First-principles data

compound	space group	functional	remark	result
triclinic Ti₁₁O₁₈	P1	r2SCAN+rVV10	the magnetic order is undecided	maximum magnetic moment on an individual atom 0.09 μ_B; saturation magnetization 0.01 T; magnitude of the spin polarisation of the Fermi-level density of states 8 %; min(E_non-FM) − EFM 1 meV per magnetic atom
orthorhombic Ta₁₆HfAl₇O₄₈	Fmmm	r²SCAN	-	maximum magnetic moment on an individual atom 0.10 μ_B; saturation magnetization 0.01 T; min(E_non-FM) − EFM 19 meV per magnetic atom